Simulation summary

Within PBE, zinc blende MnS is found to have a net moment of 0.0 μB per atom.